Calculated properties

Hf₂ZrS₆ [C2/m, No. 12], +0.5% equibiaxial strain in (001) / HSE06@PBE / computed E_gap 1.71 eV
CuGaCr₂Se₆ [R3, No. 146] / DFT (PBEsol) / computed E_gap 0.00 eV